First-principles data

Crystal  Symmetry  Functional  Wavenumber of the lowest-lying optical phonon at the Brillouin zone centre (negative if imaginary) [cm-1]
KCaSn$_2$O$_6$  #65  SevenNet-0 (machine-learned potential)  -106.7